Simulation summary

S substituting for Al at the Σ5 (210)[001] symmetric tilt grain boundary in NiAl with the CsCl structure, segregation site: most open Al, boundary area per solute atom = 0.73 nm² | r²SCAN (remark: not checked against measurements) | energy change on moving the solute from a substitutional site in bulk NiAl to the segregation site: -1.90 eV